First-principles data

an O vacancy near the interface of HfO2/SiO2 on Si(001) (0.9 Å into the amorphous HfO2 from interface 3, the second interface of SiO2 with HfO2, at a site bonded to 2 Hf + 1 Si) was studied in hybrid DFT (HSE06) (remark: one site in one model; includes a wider rearrangement of the stack; its rebonding leaves an atom further out short of a bond; not converged with the cell's size; a lower structure may be missing; this method missed its lab check), where its thermodynamic charge-state transition energy (+2/0) from the top of the silicon valence band equals 0.79 eV, its (+2/0) charge transition level below the CBM of Si equals 0.34 eV, its trap energy ET − EV for the +2/0 transition, with respect to the a-HfO2 valence band equals 4.01 eV, its E_CBM(a-HfO2) − ε(+2/0) equals 1.55 eV, its trap energy ET − EV for the +2/0 transition, with respect to the a-SiO2 valence band equals 4.64 eV and its E_CBM(a-SiO2) − ε(+2/0) equals 2.83 eV.
Within TASK, the Pt_Si–H complex near the Si(001)/SiO2 interface (3.6 Å into the Si from interface 1) (remark: one site in one model; not checked against measurements) is found to have a thermodynamic charge-state transition energy (+1/0) from the top of the silicon valence band of 0.03 eV and a thermodynamic charge-state transition energy (0/-1) from the top of the silicon valence band of 0.44 eV.